Relaxed structures from a DFT study of Bi at the coincidence interface of Cu(111) with N-terminated wurtzite AlN(000-1)

They can include metastable forms and reference structures, such as a clean host or a free molecule. Learned potentials proposed many of the starting structures, and made any amorphous part.

A periodic cell (Al36BiCu87N36), relaxed in r2SCAN with the first 31 atoms held:
160
Lattice="8.849 2.1896 0 -6.3207 6.5687 0 0 0 24.7168" pbc="T T T"
N 1.268 1.197 20.802
N 4.221 1.946 20.802
N 7.165 2.668 20.793
N -0.849 3.388 20.788
N 2.096 4.128 20.802
N 5.052 4.867 20.788
N -2.939 5.585 20.788
N -0.002 6.317 20.793
N 2.95 7.044 20.793
Al 0.83 2.898 21.421
Al 3.788 3.657 21.421
Al -4.21 4.382 21.43
Al 6.73 4.368 21.43
Al -1.256 5.09 21.43
Al 1.677 5.837 21.444
Al -3.354 7.285 21.421
Al -0.411 8.023 21.444
Al 2.526 8.738 21.444
Cu -1.247 3.169 23.728
Cu 5.062 5.321 23.728
Cu -2.551 5.35 23.728
Cu -0.003 0.985 23.821
Cu 6.315 3.136 23.768
Cu 0.018 5.347 23.768
Cu 2.548 5.335 23.821
Cu -5.069 5.356 23.768
Cu -1.281 7.52 23.821
Cu 1.264 7.533 23.75
Cu 2.514 0.971 23.884
Cu 3.793 3.137 23.884
Cu 1.278 3.162 23.884
Cu -3.763 4.581 1.12
Cu -1.227 4.593 1.12
Cu 6.366 4.582 1.119
Cu 0.032 2.401 1.175
Cu 2.566 2.397 1.214
Cu 5.109 2.386 1.181
Cu 7.623 2.387 1.16
Cu 1.305 4.602 1.19
Cu 3.838 4.591 1.172
Cu -5.034 6.768 1.186
Cu -2.492 6.765 1.17
Cu 0.046 6.776 1.161
Cu 2.561 6.779 1.166
Cu -1.199 1.639 3.211
Cu 1.332 1.639 3.237
Cu 3.871 1.637 3.231
Cu 6.398 1.638 3.226
Cu -2.455 3.831 3.185
Cu 0.067 3.833 3.219
Cu 2.601 3.839 3.241
Cu 5.132 3.836 3.213
Cu -3.719 6.015 3.215
Cu -1.186 6.014 3.211
Cu 1.338 6.026 3.237
Cu 3.865 6.027 3.216
Cu 2.596 8.209 3.232
Cu 0.104 0.893 5.285
Cu 2.636 0.885 5.286
Cu -1.163 3.076 5.273
Cu 1.371 3.081 5.29
Cu 3.904 3.073 5.283
Cu 6.424 3.075 5.278
Cu -4.953 5.267 5.282
Cu -2.424 5.26 5.274
Cu 0.109 5.26 5.288
Cu 2.638 5.269 5.297
Cu 5.163 5.268 5.272
Cu -1.155 7.446 5.278
Cu 1.371 7.454 5.297
Cu 0.147 2.337 7.338
Cu 2.67 2.322 7.349
Cu 5.205 2.308 7.335
Cu 7.739 2.324 7.33
Cu -3.666 4.505 7.337
Cu -1.131 4.521 7.336
Cu 3.931 4.494 7.34
Cu 6.465 4.511 7.332
Cu -4.913 6.703 7.339
Cu -2.392 6.701 7.339
Cu 0.148 6.688 7.349
Cu 1.411 4.526 7.372
Cu 2.657 6.688 7.362
Cu -1.049 1.588 9.412
Cu 1.446 1.572 9.417
Cu 3.993 1.575 9.418
Cu 2.677 3.722 9.421
Cu 5.278 3.717 9.414
Cu -2.378 3.754 9.424
Cu 0.13 3.801 9.381
Cu -3.625 5.924 9.41
Cu 3.958 5.876 9.393
Cu -1.107 5.994 9.4
Cu 0.247 8.136 9.362
Cu 2.751 8.111 9.378
Bi 1.494 5.912 10.828
Cu 5.463 2.058 11.43
Cu 7.938 2.292 11.389
Cu 0.309 2.516 11.426
Cu 4.018 4.283 11.407
Cu -3.786 4.396 11.423
Cu 6.582 4.458 11.437
Cu -1.155 4.609 11.406
Cu 2.763 2.245 11.498
Cu -4.873 6.665 11.463
Cu -2.421 6.666 11.461
N 2.901 0.749 13.244
N 8.805 2.206 13.222
N 1.62 5.865 13.212
N 5.835 1.507 13.291
N 0.783 2.918 13.292
N 3.721 3.672 13.267
N -1.315 5.131 13.29
N 4.596 6.588 13.316
N 6.688 4.4 13.375
Al 2.031 4.16 13.822
Al -0.059 6.366 13.82
Al 2.899 7.067 13.812
Al 1.204 1.231 13.883
Al 4.164 1.979 13.887
Al 7.117 2.695 13.884
Al -0.892 3.427 13.89
Al 4.999 4.883 13.891
Al -2.995 5.605 13.891
N 2.063 4.151 15.747
N -0.035 6.342 15.746
N 2.908 7.066 15.741
N 1.231 1.218 15.777
N 4.168 1.962 15.783
N 7.136 2.682 15.785
N -0.877 3.42 15.793
N 5.01 4.873 15.794
N -2.983 5.614 15.786
Al 2.915 0.741 16.394
Al 5.864 1.468 16.371
Al 8.816 2.189 16.381
Al 0.811 2.93 16.374
Al 3.742 3.665 16.382
Al 6.706 4.388 16.375
Al -1.29 5.126 16.375
Al 1.647 5.852 16.358
Al 4.593 6.582 16.367
N 2.932 0.734 18.292
N 5.878 1.46 18.278
N 8.831 2.189 18.283
N 0.826 2.918 18.282
N 3.766 3.652 18.287
N 6.719 4.379 18.281
N -1.279 5.112 18.279
N 1.666 5.841 18.27
N 4.613 6.576 18.274
Al 1.246 1.214 18.893
Al 4.199 1.951 18.892
Al 7.144 2.676 18.884
Al -0.863 3.404 18.878
Al 2.083 4.14 18.891
Al 5.035 4.872 18.878
Al -2.963 5.594 18.881
Al -0.016 6.327 18.886
Al 2.931 7.055 18.887

A periodic cell (Al36Cu88N36), relaxed in r2SCAN with the first 31 atoms held:
160
Lattice="8.849 2.1896 0 -6.3207 6.5687 0 0 0 24.7168" pbc="T T T"
N 1.268 1.197 20.802
N 4.221 1.946 20.802
N 7.165 2.668 20.793
N -0.849 3.388 20.788
N 2.096 4.128 20.802
N 5.052 4.867 20.788
N -2.939 5.585 20.788
N -0.002 6.317 20.793
N 2.95 7.044 20.793
Al 0.83 2.898 21.421
Al 3.788 3.657 21.421
Al -4.21 4.382 21.43
Al 6.73 4.368 21.43
Al -1.256 5.09 21.43
Al 1.677 5.837 21.444
Al -3.354 7.285 21.421
Al -0.411 8.023 21.444
Al 2.526 8.738 21.444
Cu -1.247 3.169 23.728
Cu 5.062 5.321 23.728
Cu -2.551 5.35 23.728
Cu -0.003 0.985 23.821
Cu 6.315 3.136 23.768
Cu 0.018 5.347 23.768
Cu 2.548 5.335 23.821
Cu -5.069 5.356 23.768
Cu -1.281 7.52 23.821
Cu 1.264 7.533 23.75
Cu 2.514 0.971 23.884
Cu 3.793 3.137 23.884
Cu 1.278 3.162 23.884
Cu -3.786 4.576 1.125
Cu -1.25 4.588 1.124
Cu 6.342 4.577 1.125
Cu 0.009 2.398 1.179
Cu 2.543 2.393 1.22
Cu 5.085 2.382 1.188
Cu 7.599 2.383 1.166
Cu 1.28 4.598 1.197
Cu 3.813 4.586 1.181
Cu -5.057 6.763 1.191
Cu -2.515 6.76 1.175
Cu 0.022 6.771 1.168
Cu 2.537 6.775 1.172
Cu -1.245 1.631 3.221
Cu 1.285 1.632 3.247
Cu 3.824 1.628 3.24
Cu 6.353 1.629 3.237
Cu -2.502 3.822 3.195
Cu 0.02 3.823 3.23
Cu 5.086 3.827 3.224
Cu -3.764 6.008 3.224
Cu -1.231 6.004 3.22
Cu 1.293 6.017 3.249
Cu 3.82 6.02 3.228
Cu 2.549 8.2 3.243
Cu 2.554 3.831 3.254
Cu 0.035 0.883 5.3
Cu 2.565 0.879 5.301
Cu -1.233 3.066 5.29
Cu 1.304 3.071 5.308
Cu 3.838 3.061 5.299
Cu 6.358 3.064 5.294
Cu 0.045 5.25 5.301
Cu -5.019 5.259 5.301
Cu -2.492 5.252 5.283
Cu 2.574 5.258 5.315
Cu 5.096 5.255 5.289
Cu -1.222 7.434 5.289
Cu 1.304 7.444 5.315
Cu -1.223 4.51 7.347
Cu -2.49 6.692 7.35
Cu 0.056 2.32 7.359
Cu 2.58 2.318 7.375
Cu 5.125 2.285 7.351
Cu 7.655 2.304 7.358
Cu -3.753 4.483 7.353
Cu 1.321 4.514 7.396
Cu 3.847 4.468 7.367
Cu 6.381 4.491 7.359
Cu -5.009 6.688 7.364
Cu 0.061 6.664 7.365
Cu 2.567 6.663 7.376
Cu 1.349 1.564 9.429
Cu 3.88 1.585 9.428
Cu -2.466 3.739 9.444
Cu 5.177 3.709 9.434
Cu 0.027 3.808 9.387
Cu -3.743 5.911 9.417
Cu 3.818 5.859 9.412
Cu -1.213 5.984 9.403
Cu 2.615 8.005 9.417
Cu 0.148 8.069 9.382
Cu -1.128 1.52 9.46
Cu 2.519 3.776 9.481
Cu 2.02 6.04 11.183
Cu 5.346 2.058 11.421
Cu 7.766 2.081 11.433
Cu 0.238 2.547 11.425
Cu 3.921 4.293 11.424
Cu -3.913 4.394 11.422
Cu 6.529 4.438 11.446
Cu -1.237 4.62 11.405
Cu -5.053 6.638 11.449
Cu -2.552 6.661 11.448
Cu 2.657 2.24 11.522
N 1.671 5.88 13.145
N -0.018 0.024 13.214
N 2.933 0.759 13.249
N 5.873 1.527 13.255
N 0.812 2.919 13.27
N 3.752 3.673 13.281
N -4.222 4.408 13.338
N -1.288 5.138 13.276
N -2.136 2.221 13.371
Al -0.004 6.369 13.744
Al 2.051 4.187 13.787
Al 2.918 7.066 13.81
Al 1.233 1.235 13.879
Al 4.198 1.982 13.887
Al 7.146 2.712 13.888
Al -0.862 3.437 13.88
Al 5.025 4.891 13.896
Al -2.962 5.614 13.892
N 2.08 4.157 15.73
N -0.01 6.35 15.709
N 2.928 7.073 15.742
N 1.251 1.224 15.773
N 4.193 1.965 15.78
N 7.157 2.689 15.783
N -0.855 3.426 15.785
N 5.032 4.878 15.797
N -2.96 5.62 15.787
Al 1.664 5.857 16.344
Al 2.937 0.746 16.39
Al 5.889 1.466 16.361
Al -2.123 2.206 16.374
Al 8.837 2.194 16.38
Al 0.832 2.938 16.366
Al 3.758 3.67 16.372
Al -1.262 5.137 16.359
Al 4.612 6.589 16.364
N 2.943 0.737 18.291
N 5.891 1.461 18.272
N 8.842 2.193 18.282
N 0.838 2.921 18.278
N 3.776 3.655 18.282
N -4.224 4.39 18.274
N 6.731 4.382 18.281
N -1.265 5.116 18.271
N 1.676 5.844 18.263
Al 1.256 1.218 18.891
Al 4.21 1.954 18.887
Al 7.154 2.678 18.882
Al -0.852 3.408 18.873
Al 2.093 4.144 18.887
Al 5.045 4.874 18.874
Al -2.951 5.597 18.876
Al -0.005 6.329 18.882
Al 2.941 7.057 18.882

A periodic cell (Al36BiCu87N36), relaxed in r2SCAN with the first 31 atoms held:
160
Lattice="8.849 2.1896 0 -6.3207 6.5687 0 0 0 24.7168" pbc="T T T"
N 1.268 1.197 20.802
N 4.221 1.946 20.802
N 7.165 2.668 20.793
N -0.849 3.388 20.788
N 2.096 4.128 20.802
N 5.052 4.867 20.788
N -2.939 5.585 20.788
N -0.002 6.317 20.793
N 2.95 7.044 20.793
Al 0.83 2.898 21.421
Al 3.788 3.657 21.421
Al -4.21 4.382 21.43
Al 6.73 4.368 21.43
Al -1.256 5.09 21.43
Al 1.677 5.837 21.444
Al -3.354 7.285 21.421
Al -0.411 8.023 21.444
Al 2.526 8.738 21.444
Cu -1.247 3.169 23.728
Cu 5.062 5.321 23.728
Cu -2.551 5.35 23.728
Cu -0.003 0.985 23.821
Cu 6.315 3.136 23.768
Cu 0.018 5.347 23.768
Cu 2.548 5.335 23.821
Cu -5.069 5.356 23.768
Cu -1.281 7.52 23.821
Cu 1.264 7.533 23.75
Cu 2.514 0.971 23.884
Cu 3.793 3.137 23.884
Cu 1.278 3.162 23.884
Cu -3.8 4.606 1.119
Cu -1.268 4.618 1.119
Cu 6.327 4.609 1.119
Cu -0.01 2.428 1.17
Cu 2.527 2.421 1.212
Cu 5.071 2.414 1.181
Cu 7.584 2.414 1.163
Cu 1.262 4.628 1.182
Cu 3.801 4.615 1.17
Cu -5.072 6.792 1.181
Cu -2.53 6.79 1.17
Cu 0.005 6.805 1.164
Cu 2.52 6.804 1.164
Cu -1.276 1.692 3.21
Cu 1.254 1.687 3.226
Cu 3.796 1.685 3.226
Cu 6.321 1.691 3.229
Cu -2.532 3.88 3.192
Cu -0.013 3.88 3.215
Cu 2.525 3.887 3.226
Cu 5.059 3.887 3.215
Cu -3.791 6.061 3.215
Cu -1.265 6.061 3.211
Cu 1.258 6.07 3.229
Cu 3.795 6.075 3.21
Cu 2.526 8.255 3.228
Cu -0.012 0.962 5.274
Cu 2.519 0.955 5.272
Cu 3.79 3.146 5.271
Cu -1.275 3.152 5.284
Cu 1.259 3.15 5.272
Cu 6.318 3.154 5.288
Cu -5.056 5.331 5.288
Cu -2.535 5.329 5.285
Cu -0.013 5.334 5.287
Cu 2.531 5.34 5.274
Cu 5.059 5.338 5.284
Cu -1.27 7.518 5.275
Cu 1.259 7.525 5.28
Cu 0.005 2.429 7.324
Cu 2.522 2.415 7.325
Cu 5.06 2.402 7.318
Cu 7.589 2.409 7.337
Cu 1.263 4.62 7.318
Cu 3.791 4.587 7.326
Cu -5.081 6.791 7.318
Cu -2.554 6.798 7.325
Cu -0.006 6.806 7.338
Cu 2.511 6.788 7.338
Cu -3.8 4.582 7.371
Cu -1.29 4.617 7.372
Cu 6.334 4.613 7.372
Cu -1.153 1.634 9.388
Cu 1.288 1.655 9.405
Cu 3.796 1.724 9.405
Cu 6.367 1.749 9.434
Cu 5.044 3.831 9.362
Cu 0.033 3.887 9.36
Cu 2.483 3.862 9.406
Cu 3.688 5.986 9.389
Cu -3.831 6.089 9.361
Cu 1.174 6.073 9.435
Cu -1.288 6.188 9.389
Cu 2.553 8.173 9.434
Bi -2.532 3.873 10.284
Cu 2.686 0.879 11.408
Cu 1.112 3.045 11.408
Cu 3.774 3.323 11.408
Cu 0.128 0.734 11.452
Cu 6.425 3.51 11.455
Cu -4.796 5.059 11.454
Cu -0.375 5.245 11.452
Cu 2.268 5.331 11.452
Cu 1.259 7.523 11.542
Cu -1.144 7.747 11.452
N 6.713 4.33 13.245
N -4.233 4.408 13.245
N -1.22 5.091 13.245
N 8.827 2.184 13.299
N 0.846 2.896 13.315
N 3.779 3.639 13.314
N 1.702 5.842 13.297
N -3.365 7.295 13.314
N -0.418 7.994 13.297
Al -0.864 3.367 13.795
Al 5.043 4.883 13.796
Al -2.918 5.579 13.795
Al 1.271 1.201 13.891
Al 4.212 1.942 13.891
Al 7.144 2.668 13.902
Al 2.099 4.119 13.891
Al 0.004 6.295 13.902
Al 2.962 7.056 13.902
N -0.851 3.383 15.742
N 5.049 4.866 15.742
N -2.938 5.583 15.742
N 1.263 1.199 15.792
N 4.218 1.937 15.792
N 7.157 2.659 15.795
N 2.101 4.127 15.792
N 0.007 6.312 15.795
N 2.947 7.051 15.795
Al 0.831 2.907 16.369
Al 3.796 3.648 16.369
Al -4.203 4.375 16.357
Al 6.729 4.374 16.357
Al -1.265 5.083 16.357
Al 1.69 5.828 16.394
Al -3.365 7.278 16.369
Al -0.425 8.012 16.394
Al 2.524 8.751 16.394
N 0.839 2.907 18.284
N 3.792 3.643 18.284
N 6.735 4.369 18.272
N -1.261 5.093 18.272
N 1.688 5.829 18.294
N 4.638 6.564 18.272
N -3.368 7.287 18.284
N -0.422 8.015 18.294
N 2.526 8.75 18.294
Al 1.266 1.204 18.886
Al 4.214 1.939 18.886
Al 7.159 2.669 18.884
Al -0.849 3.391 18.875
Al 2.103 4.125 18.886
Al 5.054 4.863 18.876
Al -2.943 5.583 18.875
Al -0.001 6.31 18.884
Al 2.954 7.047 18.884

A periodic cell (Al36BiCu88N36), relaxed in r2SCAN with the first 31 atoms held:
161
Lattice="8.849 2.1896 0 -6.3207 6.5687 0 0 0 24.7168" pbc="T T T"
N 1.268 1.197 20.802
N 4.221 1.946 20.802
N 7.165 2.668 20.793
N -0.849 3.388 20.788
N 2.096 4.128 20.802
N 5.052 4.867 20.788
N -2.939 5.585 20.788
N -0.002 6.317 20.793
N 2.95 7.044 20.793
Al 0.83 2.898 21.421
Al 3.788 3.657 21.421
Al -4.21 4.382 21.43
Al 6.73 4.368 21.43
Al -1.256 5.09 21.43
Al 1.677 5.837 21.444
Al -3.354 7.285 21.421
Al -0.411 8.023 21.444
Al 2.526 8.738 21.444
Cu -1.247 3.169 23.728
Cu 5.062 5.321 23.728
Cu -2.551 5.35 23.728
Cu -0.003 0.985 23.821
Cu 6.315 3.136 23.768
Cu 0.018 5.347 23.768
Cu 2.548 5.335 23.821
Cu -5.069 5.356 23.768
Cu -1.281 7.52 23.821
Cu 1.264 7.533 23.75
Cu 2.514 0.971 23.884
Cu 3.793 3.137 23.884
Cu 1.278 3.162 23.884
Cu 7.617 2.39 1.143
Cu -3.764 4.585 1.103
Cu -1.23 4.594 1.103
Cu 6.363 4.585 1.102
Cu 0.041 6.779 1.142
Cu 2.558 6.784 1.147
Cu 0.027 2.402 1.158
Cu 2.562 2.398 1.201
Cu 5.104 2.389 1.165
Cu 1.301 4.605 1.17
Cu 3.836 4.595 1.154
Cu -5.038 6.77 1.172
Cu -2.496 6.767 1.157
Cu -1.207 1.644 3.181
Cu 1.324 1.642 3.212
Cu 3.862 1.641 3.209
Cu 6.385 1.64 3.194
Cu -2.463 3.836 3.157
Cu 0.062 3.835 3.186
Cu 2.598 3.844 3.203
Cu 5.125 3.842 3.182
Cu -3.725 6.019 3.193
Cu -1.196 6.015 3.18
Cu 1.33 6.029 3.195
Cu 3.86 6.037 3.185
Cu 2.587 8.215 3.2
Cu 0.09 0.899 5.243
Cu -1.171 3.084 5.228
Cu 1.374 3.09 5.242
Cu 3.895 3.081 5.241
Cu 6.412 3.082 5.229
Cu -4.971 5.282 5.247
Cu -2.436 5.266 5.237
Cu 0.099 5.265 5.235
Cu 2.627 5.28 5.237
Cu 5.156 5.277 5.229
Cu -1.17 7.441 5.242
Cu 1.352 7.455 5.237
Cu 2.622 0.891 5.261
Cu 2.672 2.333 7.312
Cu 5.191 2.292 7.264
Cu 7.717 2.302 7.256
Cu 0.16 2.361 7.258
Cu -3.7 4.531 7.273
Cu -1.129 4.538 7.274
Cu 1.391 4.528 7.302
Cu 3.899 4.522 7.264
Cu 6.459 4.512 7.289
Cu -4.94 6.721 7.317
Cu -2.413 6.701 7.314
Cu 0.128 6.699 7.298
Cu 2.641 6.702 7.295
Cu -0.921 1.489 9.208
Cu 5.104 3.707 9.214
Cu -2.401 3.875 9.23
Cu 1.48 1.56 9.402
Cu 3.962 1.581 9.404
Cu 0.108 3.784 9.37
Cu 2.604 3.759 9.395
Cu 3.932 5.892 9.354
Cu -3.623 5.962 9.4
Cu -1.085 6.035 9.389
Cu 1.404 5.956 9.384
Cu 2.76 8.054 9.385
Cu 0.218 8.175 9.352
Bi 6.575 4.405 11.25
Cu 0.188 0.677 11.383
Cu 2.803 0.799 11.432
Cu 1.251 2.958 11.413
Cu 3.957 3.21 11.384
Cu -4.625 4.959 11.425
Cu -2.152 5.101 11.376
Cu 2.618 5.224 11.437
Cu 0.196 5.251 11.435
Cu 1.514 7.374 11.448
Cu -0.946 7.638 11.422
N -1.308 5.114 13.24
N 1.638 5.854 13.249
N 5.843 1.463 13.306
N 8.774 2.217 13.269
N 0.801 2.935 13.323
N 3.751 3.673 13.3
N 4.576 6.608 13.304
N 2.898 0.75 13.372
N 6.68 4.402 13.453
Al 1.21 1.23 13.893
Al 4.164 1.967 13.895
Al 7.103 2.656 13.909
Al -0.859 3.444 13.899
Al 2.065 4.14 13.887
Al 4.958 4.915 13.914
Al -2.994 5.616 13.887
Al -0.059 6.338 13.88
Al 2.9 7.089 13.878
N 1.22 1.221 15.8
N 4.181 1.962 15.803
N 7.124 2.677 15.801
N -0.872 3.42 15.797
N 2.075 4.149 15.79
N 5.008 4.885 15.807
N -2.976 5.601 15.794
N -0.034 6.326 15.78
N 2.905 7.07 15.781
Al 2.916 0.739 16.384
Al 5.861 1.46 16.395
Al 8.811 2.199 16.402
Al 0.813 2.927 16.393
Al 3.756 3.658 16.403
Al 6.704 4.39 16.38
Al -1.296 5.116 16.4
Al 1.652 5.847 16.392
Al 4.596 6.589 16.391
N 2.932 0.731 18.291
N 5.88 1.456 18.292
N 8.828 2.19 18.296
N 0.825 2.919 18.294
N 3.771 3.652 18.3
N 6.719 4.379 18.283
N -1.279 5.108 18.293
N 1.667 5.84 18.29
N 4.614 6.577 18.288
Al 1.248 1.213 18.896
Al 4.198 1.947 18.896
Al 7.142 2.677 18.892
Al -0.863 3.401 18.887
Al 2.086 4.138 18.899
Al 5.038 4.872 18.886
Al -2.964 5.597 18.888
Al -0.016 6.324 18.896
Al 2.931 7.057 18.896

A periodic cell (Al36BiCu87N36), relaxed in r2SCAN with the first 31 atoms held:
160
Lattice="8.849 2.1896 0 -6.3207 6.5687 0 0 0 24.7168" pbc="T T T"
N 1.268 1.197 20.802
N 4.221 1.946 20.802
N 7.165 2.668 20.793
N -0.849 3.388 20.788
N 2.096 4.128 20.802
N 5.052 4.867 20.788
N -2.939 5.585 20.788
N -0.002 6.317 20.793
N 2.95 7.044 20.793
Al 0.83 2.898 21.421
Al 3.788 3.657 21.421
Al -4.21 4.382 21.43
Al 6.73 4.368 21.43
Al -1.256 5.09 21.43
Al 1.677 5.837 21.444
Al -3.354 7.285 21.421
Al -0.411 8.023 21.444
Al 2.526 8.738 21.444
Cu -1.247 3.169 23.728
Cu 5.062 5.321 23.728
Cu -2.551 5.35 23.728
Cu -0.003 0.985 23.821
Cu 6.315 3.136 23.768
Cu 0.018 5.347 23.768
Cu 2.548 5.335 23.821
Cu -5.069 5.356 23.768
Cu -1.281 7.52 23.821
Cu 1.264 7.533 23.75
Cu 2.514 0.971 23.884
Cu 3.793 3.137 23.884
Cu 1.278 3.162 23.884
Cu 7.585 2.413 1.148
Cu -3.796 4.606 1.106
Cu -1.263 4.618 1.106
Cu 6.33 4.607 1.107
Cu 0.01 6.802 1.147
Cu 2.526 6.805 1.148
Cu -0.008 2.425 1.157
Cu 2.531 2.421 1.202
Cu 5.073 2.413 1.174
Cu 1.268 4.626 1.171
Cu 3.804 4.615 1.162
Cu -5.069 6.793 1.169
Cu -2.525 6.79 1.157
Cu -1.27 1.685 3.191
Cu 1.258 1.688 3.206
Cu 3.801 1.684 3.212
Cu 6.327 1.684 3.204
Cu -2.526 3.879 3.164
Cu -0.006 3.877 3.188
Cu 2.533 3.884 3.213
Cu 5.065 3.884 3.199
Cu -3.786 6.064 3.19
Cu -1.257 6.06 3.187
Cu 1.271 6.069 3.2
Cu 3.803 6.075 3.192
Cu 2.531 8.254 3.201
Cu -0.001 0.955 5.245
Cu 2.518 0.964 5.246
Cu -1.267 3.151 5.242
Cu 1.268 3.155 5.246
Cu -2.525 5.332 5.241
Cu 0.004 5.33 5.239
Cu -1.262 7.518 5.246
Cu 1.277 7.523 5.241
Cu 3.801 3.141 5.259
Cu 6.322 3.139 5.257
Cu -5.046 5.341 5.25
Cu 2.546 5.341 5.25
Cu 5.069 5.337 5.252
Cu 0.016 2.403 7.264
Cu 2.521 2.425 7.315
Cu 5.066 2.393 7.322
Cu 7.612 2.405 7.297
Cu -3.799 4.596 7.304
Cu -1.272 4.622 7.316
Cu 1.285 4.624 7.283
Cu 3.811 4.579 7.302
Cu 6.343 4.578 7.302
Cu -5.058 6.786 7.318
Cu -2.571 6.815 7.266
Cu 0.028 6.81 7.261
Cu 2.541 6.79 7.299
Cu 0.079 3.812 9.239
Cu -1.273 6.306 9.213
Cu -2.624 3.778 9.323
Cu 1.311 1.616 9.401
Cu -1.172 1.672 9.359
Cu 3.78 1.765 9.409
Cu 6.415 1.771 9.386
Cu 5.079 3.848 9.39
Cu 2.51 3.879 9.408
Cu -3.78 6.002 9.396
Cu 3.726 5.999 9.353
Cu 1.222 6.088 9.368
Cu 2.573 8.19 9.403
Bi -1.216 4.856 11.293
Cu 0.084 0.78 11.412
Cu 2.692 0.859 11.414
Cu 1.099 3.065 11.396
Cu 3.828 3.389 11.424
Cu -4.022 4.385 11.387
Cu 6.473 4.362 11.39
Cu 2.348 5.39 11.412
Cu -1.116 7.817 11.393
Cu 1.285 7.543 11.492
N 8.811 2.197 13.24
N 1.7 5.848 13.244
N 0.835 2.92 13.331
N 3.789 3.635 13.34
N -4.204 4.38 13.31
N 6.723 4.375 13.313
N -3.381 7.282 13.334
N -0.433 7.982 13.254
N -1.257 5.076 13.471
Al 7.125 2.668 13.841
Al 2.963 7.071 13.832
Al 1.252 1.208 13.872
Al 4.205 1.928 13.886
Al 2.104 4.133 13.882
Al 5.043 4.865 13.875
Al -2.985 5.598 13.925
Al 0.038 6.324 13.906
Al -0.841 3.329 13.951
N 1.255 1.204 15.786
N 4.213 1.932 15.794
N 7.149 2.659 15.764
N -0.846 3.378 15.831
N 2.1 4.133 15.792
N 5.048 4.86 15.793
N -2.952 5.588 15.816
N 0.01 6.315 15.796
N 2.946 7.055 15.759
Al 0.848 2.906 16.398
Al 3.789 3.64 16.381
Al 6.725 4.355 16.391
Al -1.262 5.096 16.39
Al 1.697 5.836 16.39
Al 4.624 6.561 16.383
Al -3.379 7.293 16.392
Al -0.425 8.017 16.391
Al 2.515 8.749 16.374
N 0.844 2.907 18.3
N 3.788 3.639 18.29
N 6.734 4.363 18.291
N -1.261 5.098 18.291
N 1.688 5.832 18.291
N 4.63 6.563 18.287
N -3.373 7.292 18.297
N -0.423 8.016 18.291
N 2.522 8.749 18.283
Al 1.26 1.202 18.893
Al 4.214 1.939 18.893
Al 7.16 2.664 18.891
Al -0.848 3.39 18.881
Al 2.104 4.128 18.893
Al 5.05 4.86 18.882
Al -2.948 5.585 18.881
Al 0.001 6.314 18.89
Al 2.948 7.05 18.89
